Simulation summary

[HSE06 ΔSCF on r2SCAN geometries] diamond cubic Si [Fd-3m], Sn on Si's site next to interstitial H, charge +1, atom: Sn with 1 H at 1.85 Å and 3 Si at 2.50 to 2.52 Å, part of the defect (remark: such values missed their lab check, which had only other elements; one k-point can split like atoms by about 0.3 eV): ΔE_B(Sn 3d) relative to Sn_Si (q = 0) = 1.08 eV
[PBEsol ΔSCF on r2SCAN geometries] cassiterite (SnO2), Ni_Sn center, charge 0, atom: Sn with 6 O at 2.05 to 2.07 Å, 4.8 Å from the defect (remark: such values missed their lab check, which had only other elements): Sn 3d binding energy shift with respect to the pristine bulk = -0.03 eV